polar orthorhombic HfO₂ (Pca2₁), Al-Ti pair (Al_Hf–Ti_Hf), lowest-energy configuration for each charge state; hybrid DFT (HSE06) (remark: the pair may not be bound; the supercell may bias an open shell's anisotropy; it may have changed its form; not checked against measurements); transition level above the valence band top at -2% biaxial strain in the (001) plane (-2/-3) 5.458 eV